Calculated properties

crystal, symmetry, theory, calculated bandgap [eV]
AgTe3I, "Pmna, #53", r2SCAN+rVV10, 1.09